Formula & Case & Functional & Remark & Result \\
\hline
ZnEt2 adsorbed on GaN(0001), with H on three in four of the top Ga atoms & molecular adsorption, coverage 0.95 nm⁻² & r2SCAN+rVV10 & partly dissociated, with a bond stretched by over 18%; the slab has an unscreened polarization field; at best metastable, as a reacted form is lower in r2SCAN+rVV10; a bond of the surface opens & sum of the net atomic Bader charges over the adsorbate 0.14 e; VL shift upon adsorption -1.16 eV \\
Pd substituting for one Si atom at a depth of 1.9 Å in Si-terminated NbSi$_2$(10$\bar{1}$2) & - & rev-vdW-DF2 & this method missed its lab check on pure metals & substitution energy E$_{sub}$ (Pd on the Si site, elemental solid reference states) 1.13 eV; E$_{seg}$ (vs. equivalent site 4.1 Å deep, negative when this site is preferred) -0.26 eV \\
bond-breaking step that turns adsorbed SiClF$_3$ into adsorbed SiF$_3$ plus chlorine adatom on Si/Ti-terminated Ti$_5$Si$_3$(0001) & - & optB88-vdW//rev-vdW-DF2 & the same calculation in rev-vdW-DF2 missed its lab check; the program warned about an electronic state & barrier height from the adsorbed reactant to the transition state 0.42 eV; apparent activation energy relative to the gas-phase reactant -1.44 eV \\
antipolar orthorhombic (Pbca) HfO2 with S on 6.25% of the anion sites & fully relaxed Hf$_{32}$O$_{60}$S$_4$ supercell & r2SCAN meta-GGA & not checked against measurements & smallest pseudocubic lattice constant 5.056 Å; length of the middle pseudocubic axis 5.119 Å; longest pseudocubic axis 5.309 Å \\